DFT results

According to r2SCAN+rVV10, the reaction HF(g) → HF(surface, split or whole) on silicon (110) surface, fully hydrogen-terminated with one H per top Si atom, after adsorbing 1.6 HF per nm² (1.25 nm² surface cell) (remark: this method missed its lab check on metals; a rebuilt layer, which a real surface needn't reach) has a mean differential reaction energy over the coverage step from 0.8 per nm² to this coverage of -1.46 eV.

According to r2SCAN+rVV10, the reaction HCl(g) → Cl(surface) + 1/2 H2(g) on Cl-covered Au(111) at a coverage of 4.6 Cl atoms/nm², starting from the clean surface (0.87 nm² surface cell) (remark: this method missed its lab check) has a cumulative average reaction energy up to this coverage, starting from zero of -0.33 eV.

According to r2SCAN+rVV10, the reaction HBr(g) → HBr(surface, split or whole) on TiO2-terminated (001) surface of tetragonal SrTiO3, bare before adsorbing 5.0 HBr per nm² (1.21 nm² surface cell) (remark: not checked against measurements; a rebuilt layer, which a real surface needn't reach) has a cumulative average reaction energy up to this coverage, starting from zero of -1.77 eV and a mean differential reaction energy over the coverage step from 2.5 per nm² to this coverage of -1.63 eV.

According to r2SCAN+rVV10, the reaction O(surface) + F2(g) → 2 F(surface) + 1/2 O2(g) on clean (001) surface of anatase TiO2 with 7.0 O nm⁻² exchanged for F at a ratio of 2 F per O (1.28 nm² surface cell) (remark: not checked against measurements; the starting surface has a lower form) has a cumulative average reaction energy up to this coverage, starting from zero of -5.08 eV.

At the RPBE//r2SCAN+rVV10 level, the reaction O(surface) + F2(g) → 2 F(surface) + 1/2 O2(g) on fluorinated monoclinic HfO2(001), with 7.6 bridging F per nm², after replacing 5.7 O per nm² by 2 F each (1.05 nm² cell) (remark: not checked against measurements; the starting surface has a lower form) shows a cumulative average reaction energy up to this coverage, starting from zero of -3.94 eV.

According to rev-vdW-DF2//r2SCAN+rVV10, the reaction H(surface) + HF(g) → F(surface) + H2(g) on H-terminated Ge(111) surface, one H atop each top Ge atom, after F substitution of 2.4 H nm⁻² (1.25 nm² surface cell) (remark: r2SCAN+rVV10 missed its lab check on metals) has a cumulative average reaction energy up to this coverage, starting from zero of -0.41 eV and a mean differential reaction energy over the coverage step from 0.8 per nm² to this coverage of -0.40 eV.

According to r2SCAN+rVV10, the reaction H(surface) + 1/2 Br2(g) → Br(surface) + 1/2 H2(g) on 4H-SiC(000-1):H (1 ML H on the top C layer) after substitution of 9.2 H nm⁻² by Br (0.98 nm² surface cell) (remark: this method missed its lab check on metals; a rebuilt layer, which a real surface needn't reach; on the hexagonally stacked one of this polytype's two terraces) has a cumulative average reaction energy up to this coverage, starting from zero of 0.80 eV.

At the r2SCAN+rVV10 level, the reaction 1/2 I2(g) → I(surface) on restructured C54 TiSi2(001) with 3.8 I nm⁻² adsorbed on the initially bare surface (1.57 nm² surface cell) (remark: not checked against measurements; a rebuilt layer, which a real surface needn't reach; r2SCAN+rVV10's magnetism here may be an artefact) shows a cumulative average reaction energy up to this coverage, starting from zero of -2.05 eV and a mean differential reaction energy over the coverage step from 0.6 per nm² to this coverage of -2.04 eV.

At the RPBE//r2SCAN+rVV10 level, the reaction HF(g) → HF(surface, split or whole) on reconstruction of the clean β-phase Si3N4 (0001) face, after HF adsorption (0.7 molecules nm⁻²) (1.50 nm² surface cell) (remark: not checked against measurements; its edge-sharing tetrahedra may be unusually reactive) shows a cumulative average reaction energy up to this coverage, starting from zero of -3.62 eV.

At the rev-vdW-DF2//r2SCAN+rVV10 level, the reaction NH3(g) → N(surface) + 3/2 H2(g) on initially bare W(110), after adsorbing 10.6 N per nm² (0.85 nm² cell) (remark: r2SCAN+rVV10 missed its lab check; a rebuilt layer, which a real surface needn't reach) shows a cumulative average reaction energy up to this coverage, starting from zero of -0.79 eV.

According to rev-vdW-DF2//r2SCAN+rVV10, the reaction HBr(g) → HBr(surface, split or whole) on initially bare GaAs(110), after adsorbing 8.9 HBr per nm² (1.35 nm² cell) (remark: r2SCAN+rVV10 missed its lab check on metals; a rebuilt layer, which a real surface needn't reach) has a cumulative average reaction energy up to this coverage, starting from zero of -0.94 eV and a mean differential reaction energy over the coverage step from 6.7 per nm² to this coverage of -0.71 eV.

At the rev-vdW-DF2//r2SCAN+rVV10 level, the reaction HF(g) → F(surface) + 1/2 H2(g) on F-covered Ag(111) at a coverage of 20.8 F atoms/nm², starting from the clean surface (0.86 nm² surface cell) (remark: r2SCAN+rVV10 missed its lab check; a rebuilt layer, which a real surface needn't reach) shows a cumulative average reaction energy up to this coverage, starting from zero of 0.48 eV.